gaseous Te(hmds) (name: (bis(trimethylsilyl)amido)tellurium) was studied in ωB97M-V//ωB97X-D3(BJ) (remark: not checked against measurements), where its EA_ad equals 2.04 eV.

A C atom (in C11H10Co2O5; bonded to O and Co, and to 3 Mo of the surface; one of 4 alike) of the adsorbed product of the step CCTBA → CO* + C11H10Co2O5* (CCTBA dissociates at its Co-C bond) on clean Mo(110) (adsorbed at a surface density of 0.89 × 10¹⁴ per cm²) was studied in r2SCAN+rVV10 (remark: the product may have lower forms), where its carbon–oxygen bond length equals 1.27 angstrom, its carbon–cobalt bond length equals 1.91 angstrom, its length of the shortest bond from carbon to surface molybdenum equals 2.13 angstrom, its d<sub>max</sub>(C–Mo) to the surface equals 2.35 angstrom and its perpendicular height above the outermost heavy atom of the adsorbate-free substrate equals 1.7 angstrom.

Within r2SCAN-D4/SMD//B3LYP-D4, the Ge-Ge bond oxidation of GeH(GeH<sub>3</sub>)<sub>2</sub>-GeH<sub>3</sub> (germanium cluster model) by H<sub>2</sub>O<sub>2</sub> with F⁻ in aqueous solution (3 more explicit waters, c(etchant) = 1 mol/L, etchant preassembled, oxidation in one step) (remark: this method missed its lab check; the change with temperature is unreliable; ωB97M-V's barriers for Ge and SiGe are far above those from measured etch rates) is found to have a log10 of the per-bond transition state theory rate in s⁻¹ at 80 °C with 1 M preformed etchant complex of -6.8.

Within TASK on r2SCAN+rVV10 geometries, MoSe<sub>2</sub> (2H polytype, P63/mmc) containing 6.7×10²⁰ Zr atoms per cm³ on 4.17% of its Mo lattice sites (non-SOC calculation, bulk layered phase, ordered array of charge-neutral dopants, undoped lattice constants from r2SCAN+rVV10) (remark: not checked against measurements; its carriers are neither clearly free nor bound; the valence band edge is ill-defined) is found to have a dopant-induced energy shift of the lowest-lying state split from the valence-band edge of -0.528 eV, a weight of the lowest split VBM level in the spectral function of 13 %, an E<sub>v</sub>(doped) − E<sub>v</sub>(undoped) for the second-lowest sublevel of the split edge of 0.128 eV and a spectral weight (SW) of the second lowest of the levels split from the top of the valence band of 85 %.

the oxygen–nitrogen-vacancy complex in the vicinity of the Si(001)–Si<sub>3</sub>N<sub>4</sub> interface (a-Si<sub>3</sub>N<sub>4</sub> side of interface 1, d = 0.3 Å) was studied in HISS (remark: one site in one model; the defect moves or rebonds away from this site; includes a wider rearrangement of the stack; not checked against measurements), where its binding energy of O relative to a free O atom (positive if bound), charge state -1 before and after binding equals 7.18 eV.

the Zr–N hydrolysis step in wet etching of surface-oxidized zirconium nitride by pure water (ZrF<sub>3</sub>-NH<sub>2</sub> cluster) (hydrolysis pathway, in pure water, 3 extra water molecules treated explicitly) was studied in PBE0-D3(BJ)/SMD//B3LYP-D4 (remark: this method missed its lab check; includes the metal's uptake of water; the metal may hold too few waters), where its ΔG(separated reactants → reactant complex) at 25 °C equals -134.4 kJ/mol, its Gibbs energy of the activated complex for zirconium–nitrogen bond rupture minus that of the isolated reactants at 25 °C equals -81.2 kJ/mol and its ΔG of the product complex vs. separated reactants (25 °C) equals -132.8 kJ/mol.

Within r2SCAN, an H on metal at an O vacancy holding one H (charge -1; with two electrons trapped on metals) in amorphous mixed oxide of indium, gallium and zinc in the atomic proportions 4:2:3 (remark: such values missed their lab check, which had only other elements; a learned potential made the glass; most sites may ionize in a larger cell; some sites include a lasting rearrangement of the glass; most sites are probably less stable than at charge +1) is found to have a mean ²H abs(C_Q), 3 sites bonded to 1 In and 1 Zn of 0.065 MHz.

*Co(CO)<sub>3</sub>(NO) → *Co(CO)<sub>3</sub> + *NO on CoAl(110) (Al/Co-terminated, Co precoverage 17.6 nm⁻²) (simulation cell of 0.91 nm² in the surface plane) was studied in harmonic transition-state theory on RPBE//rev-vdW-DF2 (remark: may include the slab's own magnetism; it may split as it lands; no saddle was found on the path; may be too fast, as any rise to the separated fragments isn't counted), where its log₁₀ of the forward rate constant k<sub>f</sub> (s⁻¹) at 200 °C equals 5.9, its log₁₀ of the forward rate constant k<sub>f</sub> (s⁻¹) at 300 °C equals 7.4 and its log₁₀ of the forward rate constant k<sub>f</sub> (s⁻¹) at 400 °C equals 8.5.